DFT results

crystal & system & method & remark & surface energy per unit area (mean of both faces, relative to the crystal and free HCl and H2O at 0 K) [J/m2] & E$_{sub}$ per substitution of 2 Cl for one O on the pristine slab, using HCl and producing H$_{2}$O (negative when energetically favoured) [eV] & absolute vacuum-level difference between the two surfaces [eV] \\
\hline
a free-standing (112) film of 6 cation layers cut from anatase (I41/amd) TiO2 & with 1 × (O replaced by 2 Cl) on each face per 29 Å² cell & PBEsol on r2SCAN+rVV10 geometries & not checked against measurements & 0.47 & -0.746 & 0.00 \\